First-principles data

1. the reaction Ru(C2H5)Cp(CO)2* → Ru(CH3CH)Cp(CO)2* + H* on Ru(0001) precovered with 7.5 H per nm², 1.59 nm² cell: harmonic transition-state theory on r2SCAN+rVV10//rev-vdW-DF2 (remark: the same calculation in rev-vdW-DF2 missed its lab check on clean surfaces' barriers; may be too fast, as any rise to the separated fragments isn't counted) lg(k_fwd/s⁻¹) at 200 °C 12.2, lg(k_fwd/s⁻¹) at 300 °C 12.3, lg(k_fwd/s⁻¹) at 400 °C 12.5, log10 of the reactive uptake coefficient at 300 °C, excluding site blocking by the layer 0.0
2. the reaction CH3NC* → CH3N* + C* on Mo(321): harmonic transition-state theory on optB88-vdW//rev-vdW-DF2 (remark: the same calculation in rev-vdW-DF2 missed its lab check on barriers) lg(k_fwd/s⁻¹) at 200 °C 4.9, lg(k_fwd/s⁻¹) at 300 °C 6.3, lg(k_fwd/s⁻¹) at 400 °C 7.3, common logarithm of the rate constant of the back reaction in s⁻¹ per site, at 300 °C and unit coverages 0.2
3. IrO(hfac)* → IrO* + hfac* on the Ir(211) surface, hfac: hexafluoroacetylacetonate: harmonic transition-state theory on r2SCAN+rVV10//rev-vdW-DF2 (remark: the same calculation in rev-vdW-DF2 missed its lab check on barriers; the saddle is mainly another motion than the bond's breaking) lg(k_fwd/s⁻¹) at 200 °C 6.6, lg(k_fwd/s⁻¹) at 300 °C 7.7, lg(k_fwd/s⁻¹) at 400 °C 8.5, common logarithm of the rate constant of the back reaction in s⁻¹ per site, at 300 °C and unit coverages 1.6
4. the reaction cyclo[CCH2CH2CH(O)CHCH2CH2CH]* + O* → cyclo[CCH(O)CH2CH2CCHCH2CH2]* + OH* on Rh(211): harmonic transition-state theory on rev-vdW-DF2 (remark: this method missed its lab check on barriers) lg(kf/s⁻¹) at 200 °C, site-normalised, unit coverages -2.1, lg(kf/s⁻¹) at 300 °C, site-normalised, unit coverages 0.6, lg(kf/s⁻¹) at 400 °C, site-normalised, unit coverages 2.5, common logarithm of the rate constant of the back reaction in s⁻¹ per site, at 300 °C and unit coverages -3.3